Simulation summary

## Pm-3m YPd$_3$(100)/Fm-3m NiO(100) interface
r2SCAN+rVV10 results
shortest interfacial contact distance: 2.26 Å
dipole-induced potential shift at the interface: -0.129 eV

## (210) cubic SSe$_3$Zn$_4$ surface in P-43m, No. 215
r2SCAN results
surface energy: 0.77 J m-2

## I4$_1$/amd Sn(100)/Fm-3m ScSe(100) interface
r2SCAN+rVV10 results
work of separation W$_{sep}$: 1.13 J m-2
shortest interfacial contact distance: 2.94 Å
work function difference (film minus the substrate): 0.999 eV

## Pnna SnWO$_4$(010) with a R-3c IrF$_3$(01-12) overlayer
r2SCAN+rVV10 with HSE06 band edges results
valence-band edge of the film above that of the substrate: 0.174 eV
conduction-band edge of the film above that of the substrate: 1.63 eV

## Fd-3m Si(111) with an I4$_1$/amd ZrSiO$_4$(100) overlayer
r2SCAN+rVV10 with HSE06 band edges results
valence-band edge of the film above that of the substrate: -4.85 eV
conduction-band edge of the film above that of the substrate: 0.529 eV

## P4$_2$/mnm TaO$_2$(100) contact to P-3c1 Mg$_4$Nb$_2$O$_9$(0001)
r2SCAN+rVV10 with HSE06 band edges results
remark: this method failed a lab check: a barrier's change between two metals on one substrate
electron injection barrier: 2.18 eV
hole injection barrier: 3.07 eV

## Fm-3m YSe(100) contact to P-4m2 InGaSb$_2$(001) [zincblende (100)]
r2SCAN+rVV10 with HSE06 band edges results
remark: this method failed a lab check: a barrier's change between two metals on one substrate
electron injection barrier: -0.250 eV
hole injection barrier: 0.363 eV

## Fm-3m Rh$_2$P(110) contact to P-4m2 CdZnTe$_2$(100) [zincblende (110)]
r2SCAN+rVV10 with HSE06 band edges results
remark: this method failed a lab check: a barrier's change between two metals on one substrate
electron injection barrier: 0.711 eV
hole injection barrier: 0.818 eV

## Pm-3m YMg(100) on Cmc21 Ca3Ti2O7(100)
r2SCAN+rVV10 results
shortest interfacial contact distance: 2.13 Å
dipole-induced potential shift at the interface: 1.49 eV

## P-6m2 MoP(0001) on Fm-3m Li2O(111)
r2SCAN+rVV10 results
shortest interfacial contact distance: 2.40 Å
dipole-induced potential shift at the interface: 3.66 eV

## I4/mmm In(101)/P6$_3$/mcm Y$_5$Ge$_3$(0001) interface
r2SCAN+rVV10 results
work of separation W$_{sep}$: 2.31 J m-2
shortest interfacial contact distance: 2.83 Å
work function difference (film minus the substrate): 1.56 eV

## Im-3m V(110) on Cmc21 Al4CO4(010), fit 2
r2SCAN+rVV10 with HSE06 band edges results
remark: this method failed a lab check: a barrier's change between two metals on one substrate
electron injection barrier: 1.72 eV
hole injection barrier: 3.49 eV

## Ti$_3$Mn on a ZrO$_2$ substrate
r2SCAN results
remark: a learned potential made the glass
work function of the separated electrode: 3.62 eV
work per unit area to separate the interface without relaxation: 4.35 J m-2

## 4H-SiC channel with a Sc$_{0.8}$Al$_{0.2}$O$_{1.5}$ dielectric
r2SCAN with hybrid band edges results
remark: a learned potential made the glass; this method failed a lab check: barrier for electrons
conduction band offset (CBO, the insulator relative to the semiconductor): 0.777 eV

## P42/mnm MoO2(100) on R-3c LaAlO3(10-14)
r2SCAN+rVV10 results
shortest interfacial contact distance: 1.90 Å
dipole-induced potential shift at the interface: 2.20 eV

## spinel Sc$_2$Se$_4$Zn
r2SCAN results
total magnetic moment per atom: 0.00 μB per atom

## 1L-HfSSe/1L-Mo$_{0.75}$W$_{0.25}$Te$_2$
r2SCAN+rVV10 with HSE06 band edges results
remark: this method failed a lab check: barrier for holes
valence-band edge of the bottom layer above that of the top layer: 1.11 eV

## P4/mmm CoPt(001) on I41/a SrWO4(001)
r2SCAN+rVV10 with HSE06 band edges results
remark: this method failed a lab check: a barrier's change between two metals on one substrate
electron injection barrier: 1.66 eV
hole injection barrier: 4.29 eV

## Fm-3m Pt(111)/I4/mmm Sr$_4$As$_2$O(001) interface
r2SCAN+rVV10 results
shortest interfacial contact distance: 2.50 Å
dipole-induced potential shift at the interface: 3.26 eV

## single-layer WSSe (Se side down)/NiSi$_2$(110)
r2SCAN+rVV10 results
energy per unit area to separate the interface into unrelaxed slabs: 0.353 J m-2
monolayer–substrate separation: 3.42 Å
WF of the contact: 5.03 eV
sheet-induced vacuum level shift: 0.452 eV

## P4$_2$/mnm TaO$_2$(100)/R-3c AlF$_3$(01-12) interface
r2SCAN+rVV10 results
remark: this method failed a lab check: work of separation
work of separation W$_{sep}$: 1.49 J m-2

## I-42d AgInSe$_2$(101)/I-42d CuInSe$_2$(103) interface
r2SCAN+rVV10 results
work of separation W$_{sep}$: 0.629 J m-2
shortest interfacial contact distance: 2.62 Å
dipole-induced potential shift at the interface: -0.109 eV

## 1L-HfSe$_2$/1L-MoSSe
r2SCAN+rVV10 results
E$_b$: 15.7 meV/Å^2
interlayer distance d: 3.47 Å
interface dipole (ID): 0.0517 eV

## P63mc ZnO(10-10) on P21/c TaON(100)
r2SCAN+rVV10 with HSE06 band edges results
valence-band edge of the film above that of the substrate: 0.468 eV
conduction-band edge of the film above that of the substrate: -0.0878 eV